Computed values

the reaction cyclo[C(CC)CCHCHCH]* → CCHCHCHCCC* on Al/Co-terminated CoAl(110) by rev-vdW-DF2 (remark: this method missed its lab check) → barrier height from the adsorbed reactant to the transition state 0.87 eV
amorphous In-Ga-Zn oxide (In:Ga:Zn = 5:1:6), O atom (bonded to 3 In and 1 Zn; 3.26 Å from the defect) at an O vacancy holding one H (charge +1; as H on metal; the missing O was bonded to 2 In and 2 Zn; nearest metals Zn at 1.9 Å, In at 2.0 Å, In at 2.2 Å, Zn at 2.4 Å and Zn at 3.0 Å) by r2SCAN meta-GGA (remark: such values missed their lab check; a learned potential made the glass) → C_Q(¹⁷O) -2.50 MHz, electric field gradient asymmetry parameter 0.29
I dissociation step SiI₃OC(CH₃)(CHC(CH₃)(O))(ad) → SiI₂OC(CH₃)(CHC(CH₃)(O))(ad) + I(ad) on the Si-terminated PtSi(011) slab (bulk cell with b < a < c) by r2SCAN+rVV10//rev-vdW-DF2 (remark: the same calculation in rev-vdW-DF2 missed its lab check; the barrier may be too low, as DFT didn't follow the whole path) → TS energy vs. gas-phase reactant -3.09 eV
α-AlF₃(011̄2) at its fivefold-coordinated site, reaction Al(CH3)* + 2 F* → Al vacancy + AlF2(CH3)(g) at a top Al atom (originally bonded to 5 F), 1.92 nm² cell by r2SCAN+rVV10 (remark: not checked against measurements; a state may be metastable) → energy required for desorption of the etch product 4.56 eV
initially bare TiN(100), after adsorbing 8.4 O per nm², reaction 1/2 O2(g) → O(surface), 0.71 nm² cell by rev-vdW-DF2//r2SCAN+rVV10 (remark: not checked against measurements; a rebuilt layer, which a real surface needn't reach; the slab may be too thin) → mean ΔE_rxn from zero up to this coverage -3.13 eV, incremental reaction energy, averaged from 5.6 per nm² up to this coverage -3.15 eV
gas-phase ion-pair formation e⁻ + TiMeF → TiMe⁺ + F⁻ + e⁻ by B2GP-PLYP-D3(BJ)//ωB97X-D3(BJ) (remark: not checked against measurements) → thermochemical reaction threshold ΔE(0 K) 9.38 eV
β-Si3N4(0001) with 6.0 NH2 and 6.0 NH per nm², band of the antisymmetric C-H stretch of CH3 bonded to N (the lower in wavenumber of 2 such; one mode per cell) at the reacting site after the step N-H* + SiMe2(NMe2)2 → N-SiMe(NMe2)2* + CH4, 1.5 nm² cell by rev-vdW-DF2 (remark: the product may have lower forms) → average bond length for the stretching mode 1.109 Å
bond scission in a free Mn(CO)₂ molecule to form Mn(CO) and CO by B2GP-PLYP-D3(BJ)//ωB97X-D3(BJ) (remark: not checked against measurements; spin-contaminated; a ligand is only loosely held, with no true bond) → bond cleavage energy at 0 K 0.52 eV
diamond cubic Si [Fd-3m], Zn on Si's site next to Zn on Si's site, charge +1, spin 1/2, about C2h symmetry, nucleus: Si with 3 Si at 2.34 to 2.36 Å and 1 Zn at 2.37 Å, with the most spin, mean of 2 alike by PBEsol on HSE06 geometries (remark: probably depends on the cell's size; sensitive to the k-mesh) → atomic spin population (Voronoi partitioning) 0.076 electrons
Au4 cluster adsorbed on clean MgO(100), unreacted with the surface by HSE06+D3(BJ)//r2SCAN+rVV10 (remark: the same calculation in r2SCAN+rVV10 missed its lab check; the flat form isn't level) → energy of the heaped or upright form less the flat-lying form -0.47 eV
amorphous multicomponent oxide with In, Ga and Zn cations in a mole ratio of 2:1:1, In atom (bonded to 5 O; 2.87 Å from the defect) at an O vacancy (charge +2; the missing O was bonded to 3 In and 1 Zn; nearest metals Zn at 2.1 Å, In at 2.2 Å, In at 2.8 Å, In at 2.9 Å and Ga at 3.1 Å) by HSE06 on r2SCAN geometries (remark: such values missed their lab check, which had only other elements; a learned potential made the glass; includes a lasting rearrangement of the glass) → ¹¹⁵In NQCC (C_Q) 361 MHz
α-quartz SiO2 [P3221], Sn on Si's site next to a vacancy of O, net spin 1 μB at charge -1 and 0 μB at charge -2 by HISS (remark: the same atoms are lower as another defect; this method missed its lab check) → (−1/−2) double acceptor level above the valence band 7.97 eV, (−1/−2) double acceptor level below the conduction band 1.00 eV